| Compound | System | Theory | Trap level Et − Ev (+/0) [eV] | Donor ionization energy (+/0) [eV] | Acceptor ionization energy (0/−) [eV] | Trap depth Ec − Et (0/−) [eV] |
|---|---|---|---|---|---|---|
| cotunnite-type BaF2 | V_F defect, multiplicity 4, Wyckoff letter c, fractional position 0.47, 0.25, 0.83 | r²SCAN with HSE06 band edges | 6.75 | 2.37 | 8.14 | 0.98 |